PBEsol (partly with r²SCAN force constants) + T-matrix and Boltzmann transport predicts that a sodium interstitial in 4H-SiC (polytype 4H, defect charge +1, defect conc. 1E20/cm3, excl. free-carrier scattering, directional avg.) (remark: the same calculation in r2SCAN missed its lab check on dopants that give free carriers; the defect's scattering is probably a little low; from a small supercell, whose images affect the defect strongly) has a lattice thermal conductivity at 300 K with a boundary scattering length of 20 nm of 24.6 W/(m K), a lattice thermal conductivity at 300 K with a boundary scattering length of 100 nm of 57.9 W/(m K) and a lattice thermal conductivity at 300 K with a boundary scattering length of 1000 nm of 137 W/(m K).